DFT results

Within r²SCAN+U, Cu3Ca2O5 in Cmmm is found to have a volumetric mass density of 4.94 g/cc and an energy above the convex hull of competing phases of 29 meV per atom.
ZrOSe in P2_13 was studied in an optimally tuned hybrid (PBE-based, with a spin-orbit correction), where its theoretical smallest vertical gap minus fundamental gap at the optimally tuned hybrid level equals 0.70 eV.